Calculations on a Si atom (bonded to 4 O at 1.60 to 1.63 Å; bonded to the added O; 2.2 Å into the amorphous SiO2 from the interface) at an N dangling bond (backed by two Si) with O in place of the N (charge 0; 1.9 Å into the amorphous SiO2 from the interface) in a stack of nitrided SiO2 on Si(001) with r2SCAN ΔSCF on HSE06 geometries (remark: atoms' shifts narrowly missed their lab check; one small model of the interface; the frozen core made Si's shifts 12% too large in test molecules; includes this model's interface dipole) yield a Si 2p core-level shift relative to the mean binding energy inside defect-free Si of 3.98 eV.